Computed values

Formula; Theory; Remark; Activation energy from the adsorbed reactant [eV]
CH3CH(C)OH(a) → CH3CHC(a) + OH(a) on the cobalt (0001) surface; rev-vdW-DF2; this method missed its lab check; 0.66